Relaxed structures from a DFT study of the ligand transfer F* + HBr → Br* + HF, which hands Br to the added Zr atom (originally bonded to 6 F) on β-ZrF4(100) with one added ZrF4 unit

They can include metastable forms and reference structures, such as a clean host or a free molecule. Learned potentials proposed many of the starting structures, and made any amorphous part.

A slab (BrF132HZr33), relaxed in r2SCAN+rVV10 with the first 54 atoms held:
167
Lattice="12.5928 0 0 3.1541 12.1914 0 0 0 30" pbc="T T F"
F 8.293 0.229 6.013
F 3.203 1.425 6
F 3.574 6.325 6.014
F 11.076 7.521 6
F 10.513 4.226 6.604
F 6.764 6.041 6.618
F 5.794 10.322 6.604
F 14.638 12.137 6.618
F 1.495 4.386 6.896
F 9.369 10.482 6.896
F 5.878 0.895 7.079
F 13.751 6.991 7.079
F 4.005 3.724 7.285
F 11.879 9.819 7.285
Zr 4.113 1.719 7.613
Zr 2.83 5.574 7.57
Zr 11.987 7.815 7.613
Zr 10.704 11.67 7.57
F 10.845 2.102 8.087
F 6.126 8.197 8.088
F 8.74 5.354 8.188
F 4.021 11.45 8.188
F 11.486 5.972 8.32
F 6.767 12.068 8.32
F 4.787 5.819 8.4
F 12.66 11.915 8.4
Zr 11.532 0.152 8.48
Zr 10.416 4.125 8.471
Zr 6.812 6.248 8.48
Zr 5.697 10.221 8.471
F 7.436 0.999 9.049
F 2.662 2.151 9
F 2.717 7.094 9.049
F 10.536 8.247 9.001
F 0.376 1.393 9.327
F 5.309 2.244 9.284
F 8.855 3.015 9.265
F 12.305 3.808 9.312
F 6.688 4.335 9.289
F 8.249 7.488 9.327
F 13.182 8.34 9.285
F 4.135 9.111 9.265
F 7.586 9.904 9.312
F 14.561 10.431 9.289
F 2.225 4.56 9.396
F 10.1 10.656 9.396
F 10.72 0.757 10.428
Zr 7.088 2.545 10.386
Zr 1.327 2.974 10.4
F 10.132 5.055 10.414
F 6.001 6.853 10.428
Zr 2.369 8.641 10.386
Zr 9.201 9.069 10.4
F 5.413 11.15 10.414
F 14.053 7.051 11.417
F 11.028 9.426 11.405
F 6.205 0.98 11.456
F 1.846 1.2 11.455
F 8.644 1.624 11.486
F 3.096 3.377 11.493
F 5.621 3.512 11.542
F 8.04 4.025 11.468
F 9.703 7.299 11.461
F 3.923 7.736 11.509
F 7.543 8.556 11.545
F 3.323 10.14 11.468
F 8.668 10.724 11.549
F 12.287 2.458 11.564
F 13.413 4.639 11.553
F 13.525 9.573 11.594
F 12.232 0.101 12.339
Zr 9.38 5.379 12.34
F 7.487 6.167 12.31
Zr 4.671 11.488 12.344
Zr 10.605 1.464 12.364
F 10.301 3.479 12.376
Zr 5.893 7.56 12.369
F 5.581 9.597 12.419
F 5.093 5.703 12.832
F 11.389 5.681 12.781
F 6.678 11.808 12.752
F 13.015 11.778 12.791
F 10.601 11.35 12.937
F 4.636 1.798 13.146
Zr 12.134 9.932 13.129
Zr 4.307 3.807 13.171
F 2.688 5.189 13.234
Zr 13.397 6 13.163
F 12.432 7.893 13.19
Zr 8.691 12.093 13.173
F 2.22 7.488 13.795
F 10.407 9.035 13.829
F 1.499 0.604 13.989
F 9.27 1.782 13.975
F 2.626 2.787 13.966
F 6.278 3.59 14.039
F 13.05 4.023 14.017
F 8.657 4.315 14.02
F 9.35 6.71 13.957
F 7.153 7.911 14.019
F 4.649 7.956 14.047
F 6.896 1.166 14.134
F 11.79 1.836 14.08
F 8.371 10.242 14.08
F 3.85 10.404 14.054
F 13.931 9.768 14.2
F 4.775 0.279 15.113
Zr 0.974 2.313 15.112
F 4.202 4.402 15.133
F 12.927 6.266 15.11
Zr 8.897 8.394 15.101
Zr 3.049 8.799 15.101
F 11.785 10.9 15.086
Zr 7.852 2.735 15.169
F 10.775 7.626 15.789
F 3.52 6.881 16.025
F 9.641 3.135 16.131
F 0.204 0.691 16.228
F 2.614 1.445 16.243
F 1.916 3.839 16.201
F 7.268 9.173 16.157
F 8.261 0.964 16.331
F 6.096 2.298 16.326
F 14.075 8.196 16.261
F 9.728 9.882 16.302
F 7.504 4.361 16.434
F 15.068 10.425 16.418
F 12.183 3.084 16.465
F 8.353 6.939 16.468
F 4.615 9.132 16.478
Zr 4.509 1.186 17.039
Zr 3.352 5.105 17.042
F 12.171 9.409 17.044
Zr 11.172 11.192 17.05
F 5.432 5.467 17.112
Zr 12.392 7.251 17.121
F 11.481 5.422 17.201
F 6.796 11.468 17.206
F 9.35 12.097 17.316
F 14.077 5.928 17.392
F 4.025 3.164 17.492
F 13.102 11.756 17.605
Zr 6.084 9.678 17.858
Zr 15.161 11.831 17.885
Zr 10.755 3.555 17.954
Zr 7.302 5.788 17.967
F 6.222 7.597 17.989
F 4.488 11.188 18.037
F 9.216 4.998 18.211
F 10.571 7.656 18.234
F 11.722 1.547 18.425
F 8.011 9.53 18.585
F 9.344 2.479 18.668
F 10.641 10.191 18.803
F 4.405 1.028 18.916
F 3.539 5.4 18.89
F 13.006 7.693 18.857
F 6.716 4.709 19.382
F 8.224 7.073 19.423
F 11.721 4.043 19.498
F 14.901 11.024 19.56
F 5.594 9.522 19.671
Zr 9.571 8.623 19.758
Br 7.726 0.74 19.959
H 9.974 11.964 20.501
F 10.502 7.623 21.047
F 9.123 10.011 20.998

A slab (BrF132HZr33), relaxed in r2SCAN+rVV10 with the first 54 atoms held:
167
Lattice="12.5928 0 0 3.1541 12.1914 0 0 0 30" pbc="T T F"
F 8.293 0.229 6.013
F 3.203 1.425 6
F 3.574 6.325 6.014
F 11.076 7.521 6
F 10.513 4.226 6.604
F 6.764 6.041 6.618
F 5.794 10.322 6.604
F 14.638 12.137 6.618
F 1.495 4.386 6.896
F 9.369 10.482 6.896
F 5.878 0.895 7.079
F 13.751 6.991 7.079
F 4.005 3.724 7.285
F 11.879 9.819 7.285
Zr 4.113 1.719 7.613
Zr 2.83 5.574 7.57
Zr 11.987 7.815 7.613
Zr 10.704 11.67 7.57
F 10.845 2.102 8.087
F 6.126 8.197 8.088
F 8.74 5.354 8.188
F 4.021 11.45 8.188
F 11.486 5.972 8.32
F 6.767 12.068 8.32
F 4.787 5.819 8.4
F 12.66 11.915 8.4
Zr 11.532 0.152 8.48
Zr 10.416 4.125 8.471
Zr 6.812 6.248 8.48
Zr 5.697 10.221 8.471
F 7.436 0.999 9.049
F 2.662 2.151 9
F 2.717 7.094 9.049
F 10.536 8.247 9.001
F 0.376 1.393 9.327
F 5.309 2.244 9.284
F 8.855 3.015 9.265
F 12.305 3.808 9.312
F 6.688 4.335 9.289
F 8.249 7.488 9.327
F 13.182 8.34 9.285
F 4.135 9.111 9.265
F 7.586 9.904 9.312
F 14.561 10.431 9.289
F 2.225 4.56 9.396
F 10.1 10.656 9.396
F 10.72 0.757 10.428
Zr 7.088 2.545 10.386
Zr 1.327 2.974 10.4
F 10.132 5.055 10.414
F 6.001 6.853 10.428
Zr 2.369 8.641 10.386
Zr 9.201 9.069 10.4
F 5.413 11.15 10.414
F 14.079 7.046 11.433
F 9.707 7.295 11.443
F 6.193 0.982 11.463
F 1.84 1.194 11.457
F 8.64 1.628 11.483
F 3.101 3.358 11.484
F 5.614 3.492 11.546
F 8.034 4.032 11.468
F 3.925 7.743 11.51
F 10.992 9.425 11.453
F 3.317 10.143 11.476
F 8.666 10.747 11.524
F 12.288 2.455 11.564
F 13.411 4.629 11.573
F 7.552 8.558 11.553
F 13.509 9.585 11.555
Zr 9.383 5.387 12.333
F 7.491 6.174 12.319
F 12.225 0.099 12.363
Zr 10.609 1.47 12.363
F 10.299 3.486 12.366
Zr 5.892 7.558 12.368
F 5.58 9.592 12.411
Zr 4.67 11.486 12.351
F 5.084 5.7 12.805
F 11.392 5.681 12.765
F 6.676 11.802 12.779
F 12.997 11.785 12.757
F 10.587 11.31 13.004
F 12.464 7.892 13.133
Zr 12.166 9.928 13.134
F 4.622 1.791 13.214
Zr 4.3 3.805 13.168
F 2.683 5.181 13.202
Zr 13.391 5.999 13.183
Zr 8.696 12.084 13.17
F 9.389 6.758 13.93
F 2.213 7.42 13.876
F 1.492 0.612 13.991
F 9.294 1.8 13.966
F 2.594 2.808 13.958
F 6.274 3.636 14.025
F 8.665 4.349 14.021
F 4.633 7.939 14.045
F 7.124 7.905 14.031
F 10.534 9.005 13.994
F 8.382 10.156 13.988
F 6.916 1.214 14.053
F 11.807 1.867 14.082
F 13.053 4.076 14.093
F 14.013 9.754 14.125
F 3.894 10.404 14.071
F 4.895 0.173 15.146
Zr 0.975 2.305 15.137
Zr 7.848 2.757 15.143
F 4.178 4.439 15.12
F 12.751 6.347 15.118
Zr 8.874 8.395 15.105
Zr 3.072 8.797 15.121
F 11.93 10.895 15.064
F 9.638 3.155 16.116
F 3.537 6.929 16.105
F 10.595 7.602 16.055
F 2.665 1.417 16.195
F 6.072 2.292 16.242
F 1.93 3.792 16.248
F 14.035 8.21 16.207
F 7.311 9.184 16.207
F 9.699 10.01 16.221
F 0.219 0.682 16.25
F 8.269 0.97 16.256
F 8.201 6.855 16.314
F 15.061 10.422 16.413
F 12.172 3.069 16.508
F 7.466 4.316 16.457
F 4.652 9.189 16.479
Zr 3.36 5.101 17.047
F 12.121 9.377 17.039
Zr 11.179 11.206 16.982
Zr 4.538 1.18 17.052
F 5.413 5.477 17.133
Zr 12.398 7.246 17.146
F 6.839 11.467 17.237
F 14.054 5.914 17.31
F 6.286 0.043 17.44
F 11.502 5.428 17.351
F 4.061 3.169 17.471
F 13.093 11.757 17.619
Zr 6.117 9.684 17.913
Zr 15.166 11.799 17.902
Zr 10.707 3.483 17.985
Zr 7.31 5.808 17.958
F 6.184 7.62 18.007
F 4.504 11.196 18.069
F 9.182 4.902 18.211
F 11.755 1.498 18.474
F 9.323 2.316 18.607
F 10.879 7.71 18.587
F 8.059 9.583 18.659
F 13.381 7.795 18.765
F 10.659 10.444 18.766
F 4.371 1.081 18.924
F 3.463 5.366 18.903
F 8.366 7.151 19.105
F 6.687 4.837 19.438
F 14.878 10.877 19.518
F 11.599 3.951 19.58
F 5.615 9.548 19.722
Zr 9.601 8.75 19.917
H 12.885 8.526 20.018
F 9.118 10.202 21.021
Br 12.192 9.188 21.144
F 9.521 7.534 21.348

A slab (BrF132HZr33), relaxed in r2SCAN+rVV10 with the first 54 atoms held:
167
Lattice="12.5928 0 0 3.1541 12.1914 0 0 0 30" pbc="T T F"
F 8.293 0.229 6.013
F 3.203 1.425 6
F 3.574 6.325 6.014
F 11.076 7.521 6
F 10.513 4.226 6.604
F 6.764 6.041 6.618
F 5.794 10.322 6.604
F 14.638 12.137 6.618
F 1.495 4.386 6.896
F 9.369 10.482 6.896
F 5.878 0.895 7.079
F 13.751 6.991 7.079
F 4.005 3.724 7.285
F 11.879 9.819 7.285
Zr 4.113 1.719 7.613
Zr 2.83 5.574 7.57
Zr 11.987 7.815 7.613
Zr 10.704 11.67 7.57
F 10.845 2.102 8.087
F 6.126 8.197 8.088
F 8.74 5.354 8.188
F 4.021 11.45 8.188
F 11.486 5.972 8.32
F 6.767 12.068 8.32
F 4.787 5.819 8.4
F 12.66 11.915 8.4
Zr 11.532 0.152 8.48
Zr 10.416 4.125 8.471
Zr 6.812 6.248 8.48
Zr 5.697 10.221 8.471
F 7.436 0.999 9.049
F 2.662 2.151 9
F 2.717 7.094 9.049
F 10.536 8.247 9.001
F 0.376 1.393 9.327
F 5.309 2.244 9.284
F 8.855 3.015 9.265
F 12.305 3.808 9.312
F 6.688 4.335 9.289
F 8.249 7.488 9.327
F 13.182 8.34 9.285
F 4.135 9.111 9.265
F 7.586 9.904 9.312
F 14.561 10.431 9.289
F 2.225 4.56 9.396
F 10.1 10.656 9.396
F 10.72 0.757 10.428
Zr 7.088 2.545 10.386
Zr 1.327 2.974 10.4
F 10.132 5.055 10.414
F 6.001 6.853 10.428
Zr 2.369 8.641 10.386
Zr 9.201 9.069 10.4
F 5.413 11.15 10.414
F 14.053 7.055 11.425
F 11.031 9.437 11.396
F 6.186 0.98 11.453
F 1.845 1.196 11.455
F 8.638 1.622 11.487
F 3.1 3.366 11.491
F 8.039 4.025 11.467
F 9.711 7.303 11.457
F 3.922 7.736 11.508
F 7.547 8.556 11.55
F 3.324 10.137 11.475
F 8.677 10.729 11.546
F 12.29 2.455 11.566
F 5.621 3.497 11.555
F 13.411 4.636 11.556
F 13.521 9.577 11.576
F 12.232 0.097 12.345
Zr 9.381 5.383 12.332
F 7.49 6.168 12.299
Zr 10.609 1.465 12.367
F 10.302 3.482 12.366
Zr 5.889 7.559 12.368
F 5.585 9.597 12.42
Zr 4.673 11.488 12.351
F 5.089 5.703 12.82
F 11.389 5.683 12.775
F 6.681 11.815 12.767
F 13.008 11.78 12.782
F 10.601 11.35 12.968
Zr 12.142 9.924 13.115
F 4.628 1.796 13.202
Zr 4.302 3.809 13.176
F 2.686 5.187 13.213
Zr 13.394 5.994 13.17
F 12.435 7.893 13.192
Zr 8.698 12.096 13.173
F 2.217 7.463 13.82
F 10.396 9.037 13.803
F 1.499 0.61 13.992
F 9.293 1.798 13.975
F 2.612 2.804 13.968
F 13.049 4.026 14.036
F 8.662 4.323 14.014
F 9.351 6.715 13.95
F 7.143 7.888 14.021
F 4.638 7.953 14.046
F 8.348 10.222 14.043
F 6.916 1.228 14.062
F 11.8 1.834 14.087
F 6.265 3.631 14.054
F 3.869 10.407 14.067
F 13.969 9.766 14.152
Zr 0.976 2.311 15.132
F 4.179 4.434 15.131
F 12.89 6.258 15.109
Zr 8.888 8.403 15.083
Zr 3.043 8.799 15.106
F 11.839 10.835 15.074
F 4.915 0.233 15.165
Zr 7.853 2.756 15.153
F 10.773 7.672 15.772
F 9.623 3.128 16.145
F 3.513 6.91 16.058
F 7.256 9.187 16.126
F 8.271 0.919 16.249
F 2.677 1.439 16.207
F 1.917 3.812 16.24
F 14.031 8.208 16.232
F 0.236 0.687 16.253
F 6.133 2.302 16.324
F 9.703 9.953 16.27
F 7.499 4.391 16.424
F 15.034 10.435 16.412
F 12.16 3.066 16.485
F 8.36 6.957 16.46
F 4.608 9.158 16.485
Zr 11.182 11.182 17.009
Zr 4.547 1.196 17.065
Zr 3.353 5.113 17.05
F 5.429 5.499 17.123
Zr 12.368 7.233 17.122
F 12.154 9.414 17.106
F 11.449 5.414 17.225
F 6.838 11.488 17.214
F 14.073 5.927 17.366
F 4.064 3.178 17.476
F 9.45 12.189 17.486
F 13.071 11.77 17.665
Zr 6.106 9.698 17.851
Zr 15.16 11.814 17.896
Zr 10.72 3.512 17.988
Zr 7.314 5.811 17.975
F 6.24 7.623 17.995
F 4.5 11.2 18.033
F 9.194 4.957 18.226
F 10.562 7.718 18.195
F 11.731 1.519 18.45
F 8.06 9.568 18.507
F 9.327 2.386 18.663
F 4.385 1.074 18.935
F 3.519 5.384 18.901
F 13.002 7.65 18.855
F 10.655 10.359 18.879
F 6.682 4.767 19.393
F 8.285 7.118 19.385
F 11.753 4.011 19.487
F 14.916 10.956 19.546
F 5.656 9.562 19.672
Zr 9.585 8.703 19.758
F 10.714 7.77 20.953
F 8.836 9.801 21.098
Br 9.254 4.729 21.74
H 10.431 5.526 21.739

A slab (BrF132HZr33), relaxed in r2SCAN+rVV10 with the first 54 atoms held:
167
Lattice="12.5928 0 0 3.1541 12.1914 0 0 0 30" pbc="T T F"
F 8.293 0.229 6.013
F 3.203 1.425 6
F 3.574 6.325 6.014
F 11.076 7.521 6
F 10.513 4.226 6.604
F 6.764 6.041 6.618
F 5.794 10.322 6.604
F 14.638 12.137 6.618
F 1.495 4.386 6.896
F 9.369 10.482 6.896
F 5.878 0.895 7.079
F 13.751 6.991 7.079
F 4.005 3.724 7.285
F 11.879 9.819 7.285
Zr 4.113 1.719 7.613
Zr 2.83 5.574 7.57
Zr 11.987 7.815 7.613
Zr 10.704 11.67 7.57
F 10.845 2.102 8.087
F 6.126 8.197 8.088
F 8.74 5.354 8.188
F 4.021 11.45 8.188
F 11.486 5.972 8.32
F 6.767 12.068 8.32
F 4.787 5.819 8.4
F 12.66 11.915 8.4
Zr 11.532 0.152 8.48
Zr 10.416 4.125 8.471
Zr 6.812 6.248 8.48
Zr 5.697 10.221 8.471
F 7.436 0.999 9.049
F 2.662 2.151 9
F 2.717 7.094 9.049
F 10.536 8.247 9.001
F 0.376 1.393 9.327
F 5.309 2.244 9.284
F 8.855 3.015 9.265
F 12.305 3.808 9.312
F 6.688 4.335 9.289
F 8.249 7.488 9.327
F 13.182 8.34 9.285
F 4.135 9.111 9.265
F 7.586 9.904 9.312
F 14.561 10.431 9.289
F 2.225 4.56 9.396
F 10.1 10.656 9.396
F 10.72 0.757 10.428
Zr 7.088 2.545 10.386
Zr 1.327 2.974 10.4
F 10.132 5.055 10.414
F 6.001 6.853 10.428
Zr 2.369 8.641 10.386
Zr 9.201 9.069 10.4
F 5.413 11.15 10.414
F 14.062 7.056 11.441
F 11.017 9.432 11.421
F 6.199 0.977 11.455
F 1.84 1.193 11.454
F 8.642 1.628 11.483
F 3.093 3.359 11.493
F 5.617 3.499 11.546
F 8.036 4.031 11.465
F 9.71 7.299 11.451
F 3.921 7.738 11.511
F 3.318 10.141 11.475
F 8.673 10.734 11.539
F 12.29 2.456 11.566
F 13.404 4.64 11.558
F 7.551 8.555 11.555
F 13.514 9.574 11.568
Zr 9.382 5.384 12.332
F 7.488 6.172 12.314
F 12.227 0.098 12.358
Zr 10.608 1.467 12.365
F 10.304 3.485 12.366
Zr 5.889 7.558 12.368
F 5.579 9.591 12.41
Zr 4.67 11.487 12.351
F 5.085 5.703 12.809
F 11.391 5.686 12.78
F 6.674 11.804 12.763
F 13.002 11.779 12.768
F 10.592 11.332 12.994
Zr 12.155 9.924 13.127
F 4.62 1.794 13.172
Zr 4.302 3.808 13.175
F 2.682 5.178 13.194
Zr 13.396 5.992 13.177
F 12.456 7.89 13.199
Zr 8.691 12.092 13.17
F 9.361 6.728 13.94
F 2.219 7.423 13.877
F 10.44 9.017 13.863
F 1.497 0.62 13.989
F 9.285 1.794 13.963
F 2.623 2.804 13.996
F 6.259 3.626 14.037
F 13.056 4.04 14.05
F 8.657 4.327 14.008
F 4.636 7.943 14.048
F 7.13 7.905 14.034
F 8.353 10.204 14.032
F 6.899 1.214 14.071
F 11.799 1.853 14.086
F 14.012 9.754 14.131
F 3.893 10.408 14.07
F 4.846 0.232 15.134
Zr 0.972 2.307 15.14
Zr 7.848 2.751 15.15
F 4.173 4.469 15.121
F 12.841 6.272 15.136
Zr 8.88 8.4 15.086
Zr 3.069 8.804 15.122
F 11.899 10.823 15.066
F 10.739 7.619 15.86
F 9.631 3.144 16.124
F 3.531 6.943 16.118
F 0.202 0.677 16.237
F 8.272 0.951 16.245
F 2.631 1.433 16.239
F 1.903 3.841 16.238
F 14.026 8.208 16.232
F 7.315 9.186 16.196
F 9.727 9.947 16.239
F 6.093 2.312 16.285
F 7.485 4.366 16.412
F 8.327 6.905 16.392
F 15.062 10.415 16.419
F 12.167 3.063 16.507
F 4.659 9.202 16.472
Zr 11.182 11.192 17.001
Zr 4.532 1.192 17.053
Zr 3.349 5.114 17.055
F 5.411 5.464 17.131
Zr 12.369 7.231 17.1
F 12.148 9.377 17.106
F 6.845 11.475 17.25
F 11.483 5.416 17.293
F 6.269 0.019 17.384
F 14.055 5.961 17.391
F 4.038 3.178 17.461
F 13.101 11.771 17.599
Zr 6.136 9.679 17.91
Zr 15.173 11.8 17.904
Zr 10.703 3.478 17.99
Zr 7.307 5.804 17.954
F 6.186 7.611 17.959
F 4.509 11.203 18.077
F 9.183 4.901 18.218
F 10.69 7.688 18.356
F 11.762 1.502 18.481
F 9.324 2.311 18.618
F 8.065 9.546 18.675
F 10.647 10.473 18.774
F 4.411 1.094 18.926
F 3.485 5.365 18.91
F 13.133 7.728 18.902
F 8.295 7.133 19.176
F 6.697 4.786 19.403
F 14.852 10.863 19.502
F 11.617 3.982 19.56
F 5.595 9.51 19.704
H 12.413 8.367 19.796
Zr 9.636 8.661 19.918
F 11.756 8.848 20.415
F 9.199 10.121 21.015
Br 9.67 7.034 21.823

A slab (BrF132HZr33), relaxed in r2SCAN+rVV10 with the first 54 atoms held:
167
Lattice="12.5928 0 0 3.1541 12.1914 0 0 0 30" pbc="T T F"
F 8.293 0.229 6.013
F 3.203 1.425 6
F 3.574 6.325 6.014
F 11.076 7.521 6
F 10.513 4.226 6.604
F 6.764 6.041 6.618
F 5.794 10.322 6.604
F 14.638 12.137 6.618
F 1.495 4.386 6.896
F 9.369 10.482 6.896
F 5.878 0.895 7.079
F 13.751 6.991 7.079
F 4.005 3.724 7.285
F 11.879 9.819 7.285
Zr 4.113 1.719 7.613
Zr 2.83 5.574 7.57
Zr 11.987 7.815 7.613
Zr 10.704 11.67 7.57
F 10.845 2.102 8.087
F 6.126 8.197 8.088
F 8.74 5.354 8.188
F 4.021 11.45 8.188
F 11.486 5.972 8.32
F 6.767 12.068 8.32
F 4.787 5.819 8.4
F 12.66 11.915 8.4
Zr 11.532 0.152 8.48
Zr 10.416 4.125 8.471
Zr 6.812 6.248 8.48
Zr 5.697 10.221 8.471
F 7.436 0.999 9.049
F 2.662 2.151 9
F 2.717 7.094 9.049
F 10.536 8.247 9.001
F 0.376 1.393 9.327
F 5.309 2.244 9.284
F 8.855 3.015 9.265
F 12.305 3.808 9.312
F 6.688 4.335 9.289
F 8.249 7.488 9.327
F 13.182 8.34 9.285
F 4.135 9.111 9.265
F 7.586 9.904 9.312
F 14.561 10.431 9.289
F 2.225 4.56 9.396
F 10.1 10.656 9.396
F 10.72 0.757 10.428
Zr 7.088 2.545 10.386
Zr 1.327 2.974 10.4
F 10.132 5.055 10.414
F 6.001 6.853 10.428
Zr 2.369 8.641 10.386
Zr 9.201 9.069 10.4
F 5.413 11.15 10.414
F 6.189 0.965 11.444
F 11.008 9.46 11.433
F 1.837 1.185 11.456
F 8.638 1.629 11.479
F 3.1 3.338 11.477
F 8.036 4.041 11.457
F 14.071 7.073 11.459
F 9.721 7.31 11.455
F 3.928 7.744 11.516
F 13.502 9.589 11.545
F 3.316 10.138 11.481
F 8.69 10.735 11.549
F 12.294 2.447 11.569
F 5.619 3.486 11.553
F 13.396 4.633 11.554
F 7.556 8.559 11.559
Zr 9.389 5.399 12.323
F 7.497 6.185 12.319
F 12.224 0.087 12.364
Zr 10.613 1.469 12.358
F 10.31 3.491 12.356
Zr 5.893 7.558 12.381
F 5.581 9.584 12.41
Zr 4.668 11.478 12.354
F 5.083 5.702 12.789
F 11.389 5.696 12.765
F 6.676 11.79 12.779
F 12.991 11.785 12.768
F 2.676 5.177 13.13
Zr 12.173 9.916 13.126
F 10.594 11.331 13.094
F 4.596 1.788 13.186
Zr 4.282 3.814 13.158
Zr 13.386 5.987 13.202
F 12.471 7.897 13.199
Zr 8.69 12.091 13.167
F 9.296 1.815 13.941
F 2.215 7.38 13.941
F 10.451 9.007 13.868
F 1.508 0.622 13.979
F 6.892 1.298 13.963
F 2.618 2.814 14.001
F 6.204 3.672 14.049
F 13.06 4.016 14.042
F 8.641 4.338 13.965
F 9.373 6.727 13.973
F 8.356 10.194 14.033
F 11.801 1.834 14.086
F 4.627 7.925 14.066
F 7.14 7.904 14.059
F 14.088 9.751 14.067
F 3.935 10.399 14.094
Zr 0.975 2.293 15.129
Zr 7.83 2.778 15.077
F 4.087 4.536 15.091
F 12.801 6.239 15.117
Zr 8.906 8.417 15.117
Zr 3.059 8.802 15.144
F 12.021 10.717 15.093
F 4.941 0.216 15.168
F 10.729 7.711 15.934
F 8.244 0.945 16.097
F 9.571 3.161 16.106
F 0.262 0.668 16.23
F 2.698 1.396 16.218
F 3.453 7.015 16.205
F 13.866 8.287 16.211
F 7.366 9.223 16.221
F 9.78 10.047 16.234
F 6.14 2.305 16.292
F 1.869 3.782 16.291
F 7.436 4.434 16.267
F 12.116 3.049 16.46
F 8.33 6.926 16.461
F 4.737 9.183 16.48
F 15.156 10.358 16.46
Zr 3.297 5.116 17.039
F 5.349 5.528 17.024
Zr 11.261 11.29 16.953
Zr 4.574 1.198 17.072
Zr 12.325 7.267 17.234
F 13.277 11.901 17.205
F 11.441 5.43 17.325
F 4.067 3.193 17.401
F 14.029 5.96 17.361
F 12.018 9.474 17.417
F 6.919 11.468 17.38
F 6.323 0.009 17.461
Zr 7.225 5.708 17.88
Zr 6.174 9.647 17.936
Zr 15.213 11.821 17.898
Zr 10.692 3.463 17.959
F 6.237 7.57 17.987
F 4.53 11.18 18.124
F 9.118 4.844 18.163
F 10.459 7.699 18.441
F 11.838 1.525 18.482
F 9.351 2.232 18.548
F 8.108 9.353 18.718
F 3.489 5.329 18.894
F 4.474 1.178 18.95
F 12.979 7.608 18.967
F 11.414 11.465 18.975
F 6.572 4.429 19.093
F 8.05 6.735 19.5
F 14.677 10.919 19.458
F 11.54 3.959 19.567
F 5.599 9.461 19.715
H 11.022 10.629 19.728
Zr 9.357 8.173 20.161
F 10.602 9.843 20.331
F 8.164 8.921 21.412
Br 10.64 6.649 21.635
